First-principles data

Task: estimate the PBEsol result for the (211) BiSF surface (P4/nmm).
Answer: E_vac − E_VBM 5.81 eV

Task: estimate the r²SCAN+rVV10 result for SiP4SeCl2 (P21/c).
Answer: magnetic moment per atom 0.00 μB per atom

Q: What does r²SCAN give for the (2-1-14) Ti10Ta5C12 surface (P31m)?
A: The γ_surf is 2.29 J/m².

Q: What does optB86b-vdW give for AgBiO2 (Pca21)?
A: The average volume per atom is 16.4 Å^3/atom.

Q: What does r²SCAN+rVV10 give for a (0001)-oriented surface of dihafnium nitride (Hf2N) (R-3m)?
A: The work function Φ is 4.84 eV.

Task: estimate the r²SCAN+rVV10 result for HgCdZn (C2/c).
Answer: calculated density 10.27 g cm⁻³, E_hull (compound itself excluded from the hull) 37 meV atom⁻¹, E_coh 1.22 eV/atom and total DOS at the Fermi energy 0.30 per eV per atom

Q: What does r²SCAN+rVV10 give for MgBi2 (R-3m)?
A: The calculated density is 8.02 g cm⁻³, the E_hull (compound itself excluded from the hull) is 77 meV atom⁻¹, the E_coh is 2.38 eV/atom and the total DOS at the Fermi energy is 0.34 per eV per atom.

Task: estimate the r²SCAN+U result for NaCr(SeO3)2 (P3).
Answer: E_form -1.48 eV/atom

Task: estimate the r²SCAN result for Sn5Te6 (R-3m).
Answer: magnetic moment per atom 0.00 μB per atom

Task: estimate the r²SCAN result for HfMnB4 (Cmmm).
Answer: E_form -0.67 eV/atom

Task: estimate the PBEsol result for Ru2Ir2BeSi2 (Pnma).
Answer: modulus of rigidity 135 GPa and modulus of elasticity in tension 350 GPa

Q: What does r²SCAN give for Fe2ZnAl3 (C2)?
A: The magnetic moment per atom is 0.00 μB per atom.